First-principles data

SG4 predicts that the (010) surface plane of SnNiPd in P21/m, no. 11 (9.4 Å film) has a work function of 4.45 eV. r2SCAN gives a slab model of the (11-20) surface of PdBa2Ge (about 9 Å thick (on the ordered crystal's own axes), with Pt for the outermost Pd) a work function of 2.56 eV. r2SCAN gives the (010) surface plane of TiWHf2O8 in Immm, no. 71 (10.0 Å film) a work function of 5.15 eV. HSE06 predicts that the (010) surface plane of Ga2Ba3Ge2 in Immm, no. 71 (12.4 Å film) has a work function of 3.19 eV. AM05 gives the (0001) surface plane of Mo3Ta2 in R-3m, no. 166 (4.6 Å film) a work function of 3.16 eV. r2SCAN gives the (001) surface of FeCo4Ni4 in I4/mmm (6.9 Å film) a work function of 4.64 eV. HSE03 predicts that the (110) surface plane of MnP-type PtGe (9.4 Å film) has a work function of 4.73 eV. WC predicts that Al substituting for Pt in a sheet of HfSnPtS6 (1 in 4) has a work function of 6.66 eV.